Simulation summary

We ran HSE06-D3(BJ)//r2SCAN+rVV10 on the reaction O-H* + LaCp3 → O-La(C5H5)2* + CpH (LaCp3 = tris(cyclopentadienyl)lanthanum) on amorphous HfO₂ film surface with an areal OH density of 6.7/nm² (1.19 nm² surface unit cell) (remark: not checked against measurements; one patch of a glass that a learned potential made) and found that its reaction energy with the products still adsorbed, referenced to the separated reactants is -2.04 eV, its overall energy change of reaction from isolated reactants to isolated products is -1.51 eV and its desorption energy E_des of the gas-phase product is 0.53 eV.
We ran r2SCAN+rVV10 on the reaction [C2H5O]* + Ru(tmm)(CO)3 → [C2H5O]Ru(tmm)(CO)2* + CO (Ru(tmm)(CO)3 = tricarbonyl(trimethylenemethane)ruthenium) at a full inhibitor layer of ethanol (bound by EtOH + OH* → C2H5O* + H2O; 3.4 per nm²), less one molecule per cell, on amorphous MoO₃ with 4.1 OH/nm² (model of the native oxide on Mo) (1.46 nm² surface unit cell) (remark: not checked against measurements; one patch of a glass that a learned potential made) and found that its reaction energy with the products still adsorbed, referenced to the separated reactants is 0.92 eV and its overall energy change of reaction from isolated reactants to isolated products is 1.18 eV.
We ran rev-vdW-DF2//r2SCAN+rVV10 on the reaction MoCl5 → MoCl4* + Cl* at a full inhibitor layer of (dimethylamino)trimethylsilane (bound by SiMe3(NMe2) → SiC3H9* + C2H6N*; 1.2 per nm²) on W(110)-(2×1)-O (0.5 ML, threefold hollow sites) (1.70 nm² surface unit cell) (remark: not checked against measurements; its electronic state is in doubt) and found that its reaction energy with the products still adsorbed, referenced to the separated reactants is -2.20 eV.
We ran optB88-vdW//r2SCAN+rVV10 on the reaction N-H* + MoOCl4 → N-MoOCl3* + HCl on TiN(111), with a full layer of NH in the places of the next N (0.93 nm² cell) (remark: not checked against measurements; the path was followed in a higher electronic state) and found that its reaction energy with the products still adsorbed, referenced to the separated reactants is -1.16 eV and its desorption energy E_des of the gas-phase product is 0.47 eV.
When the reaction RuCp2 → Ru(C5H5)* + C5H5* (opening one of the surface's Si-O bonds; RuCp2 = bis(cyclopentadienyl)ruthenium) on a-SiO₂ surface covered with fluorine at 4.1 atoms/nm² (1.45 nm² surface unit cell) is calculated with rev-vdW-DF2//r2SCAN+rVV10 (remark: not checked against measurements; one patch of a glass that a learned potential made; the slab has a lower form), the reaction energy with the products still adsorbed, referenced to the separated reactants is 2.73 eV.
We ran HSE06-D3(BJ)//r2SCAN+rVV10 on the reaction N-H* + Ru(dmpd)2 → N-Ru(dmpd)* + Hdmpd (Ru(dmpd)2 = bis(2,4-dimethylpentadienyl)ruthenium) on amorphous Si₃N₄ film surface with NH₂ and NH site densities of 4.3 and 4.3 nm⁻², respectively (1.16 nm² surface unit cell) (remark: not checked against measurements; its edge-sharing tetrahedra may be unusually reactive; one patch of a glass that a learned potential made; the slab has a lower form) and found that its reaction energy including product desorption, relative to the separated reactants, with the surface annealed is 0.46 eV.
When the reaction O-H* + Hf(NMe2)4 → O-Hf(NMe2)3* + HNMe2 (Hf(NMe2)4 = tetrakis(dimethylamido)hafnium) at a full inhibitor layer of butylphosphonic acid (bound by BuPO3H2 → PC4H10O3* + H*; 2.8 per nm²), less one molecule per cell, on native cobalt oxide, modelled as wurtzite CoO(0001) with 5.7 bridging OH/nm² (1.40 nm² surface unit cell) is calculated with r2SCAN+rVV10 (remark: not checked against measurements; a product has no bond to the surface, and might desorb), the reaction energy with the products still adsorbed, referenced to the separated reactants is -1.72 eV and the overall energy change of reaction from isolated reactants to isolated products is -1.11 eV.
We ran optB88-vdW//r2SCAN+rVV10 on the reaction [C6H12BO2]* + MoO2Cl2 → Cl* + [C6H12BO2]MoO2Cl* at a full inhibitor layer of pinacolborane (bound by HBpin → BC6H12O2* + ½ H2; 2.6 per nm²) on clean molybdenum (110) surface (1.54 nm² surface unit cell) (remark: not checked against measurements) and found that its reaction energy with the products still adsorbed, referenced to the separated reactants is -3.58 eV.